Calculated properties

We ran MACE-MPA-0 (machine-learned potential) on RbNaH2I4 (I222) and found that its lowest q = 0 optical phonon frequency ν_opt (minus sign if imaginary) is 28.75 1/cm.
When SrAu₂O₄ (I4₁/a) is calculated with PBEsol+D3, the computed minimum direct band gap is 1.526 eV.
We ran DFT (PBEsol) on WNi (P4/mmm) and found that its near-Fermi-level density of states (DOS, window half-width ≈ 0.2 eV) is 0.876 states/eV per atom, its avg. Fermi velocity v_F is 4.170 10⁵ m/s, its Voigt–Reuss–Hill shear modulus is 113.0 GPa, its VRH Young's modulus is 299.3 GPa, its single-crystal elastic constant C11 is 523.7 GPa and its single-crystal elastic constant C12 is 130.6 GPa.
When RbKAgAs (P2₁/m) is calculated with N12, the hole effective mass (harmonic mean over directions) is 2.320 mₑ and the maximum zone-centre phonon frequency ω_max of the modelled cell is 215.3 1/cm.
We ran PET-MAD-S 1.6+D3(BJ) (machine-learned potential) on two-layer pseudowollastonite (CaSiO3) (C2/c) (+2.4% uniaxial strain along [001]) and found that its E_strain is 2.787 meV atom⁻¹ and its longitudinal stress in uniaxial tension (+) or compression (−) is 2.931 GPa.
When Zn₃Te₂Se (Immm) is calculated with vdW-DF2, the average volume per atom is 25.8 Å³ per atom.
When Cd₃In₃P₃Se₂S (Cm) is calculated with SevenNet-l3i5 (machine-learned potential), the lowest q = 0 optical phonon frequency ν_opt (minus sign if imaginary) is 45.71 1/cm.
We ran hybrid DFT (HSE06) on CsNaTe (P-6m2) and found that its average volume per atom is 43.4 Å³ per atom.